HSE06 hybrid DFT predicts that Hf2PuNa3Te6 in C2/m, #12 has a calculated electronic band gap of 0.00 eV.
r2SCAN meta-GGA predicts that Sc3HfZr2N6 in C2/m has a DOS at EF of 0.24 per eV per atom.
r2SCAN meta-GGA gives Zn3NaK4F12 in Im-3m, #229 a (Vxx − Vyy)/Vzz at the Zn site of 0.00, a Zn quadrupolar coupling magnitude of 7.20 MHz and a position of the highest-frequency peak in the zinc NQR spectrum of 2.16 MHz.
r2SCAN+U gives Ba3MnTi2O8 in P-3m1 a Ti quadrupolar coupling magnitude of 27.5 MHz and a position of the highest-frequency peak in the titanium NQR spectrum of 5.90 MHz.
r2SCAN meta-GGA predicts that Mg3Pt3In in R-3m has a Bader volume averaged over Mg sites of 6.0 Å³, a Bader volume averaged over Pt sites of 30.0 Å³ and a Bader volume averaged over In sites of 18.8 Å³.
r2SCAN meta-GGA predicts that chalcopyrite AgGaS2 in I-42d has a conduction-band effective mass of 0.19 m₀.
r2SCAN meta-GGA gives Ga5Sc3 in Cmcm, #63 a bare Drude plasma energy of 3.55 eV, a minimum Drude plasma frequency over polarization directions of 3.01 eV, a lowest bulk plasmon energy of 14.40 eV, a −ε1/ε2 at 633 nm of 0.06, a fraction of incident sunlight absorbed by an opaque specimen of 40 % and a light transmittance τv of a 10 nm layer of 24 %.
r2SCAN+rVV10 predicts that C8H14ClNO in P2_1, #4 has a 2p orbital population per N atom (occupied states) of 3.9, a centre of gravity of the occupied N 2p states with respect to the top of the valence band of -7.74 eV, a 3p orbital population per Cl atom (occupied states) of 5.7 and a centre of gravity of the occupied Cl 3p states with respect to the top of the valence band of -1.45 eV.
r2SCAN+rVV10 predicts that Cs5SbS4F2 in Amm2, #38 has a b-axis hole mass mh,b of 23 m₀ and a hole mass parallel to the c-axis of 42 m₀.
r2SCAN meta-GGA predicts that AlZnZr4 in I422, #97 has a 4d orbital population per Zr atom (occupied states) of 3.2, an occupied Zr 4d band centre relative to EF of -1.23 eV, a 3d orbital population per Zn atom (occupied states) of 9.9, an occupied Zn 3d band centre relative to EF of -7.31 eV, a 3p orbital population per Al atom (occupied states) of 2.7 and an occupied Al 3p band centre relative to EF of -2.29 eV.
HSE06 hybrid DFT predicts that V4MgS8 in P-1, #2 has a calculated lowest direct bandgap of 1.11 eV.
r2SCAN+rVV10 gives Ga2NaKI4 in P2/m, #10 a Bader volume averaged over K sites of 21.4 Å³, a Bader volume averaged over Na sites of 10.9 Å³, a Bader volume averaged over Ga sites of 25.3 Å³ and a Bader volume averaged over I sites of 52.6 Å³.
r2SCAN with spin–orbit coupling predicts that BiNb3O9 in P21/m has an energy separation of the spin-split valence bands of 0.00 meV, a valence-band spin-splitting coefficient α of 0.00 eV Å, a conduction-band spin splitting Δc of 0.00 meV and a conduction band spin splitting parameter αc of 0.00 eV Å.
r2SCAN meta-GGA gives InAg4Sc in F-43m, #216 a PDOS(EF) of scandium 3d orbitals per eV per atom of Sc of 0.24, a PDOS(EF) of silver 4d orbitals per eV per atom of Ag of 0.011, a PDOS(EF) of indium 5s orbitals per eV per atom of In of 0.011 and a PDOS(EF) of indium 5p orbitals per eV per atom of In of 0.19.
r2SCAN meta-GGA gives CaPd2Bi in Fm-3m an optical dielectric constant (real part, 633 nm) of 15 and an imaginary part of the relative permittivity at 633 nm of 22.
r2SCAN meta-GGA predicts that TlLu3N in Pm-3m, #221 has a reflectance (λ = 450 nm) of 47 %, a reflectance (λ = 550 nm) of 51 %, a reflectance (λ = 633 nm) of 55 % and a reflectance (λ = 650 nm) of 55 %.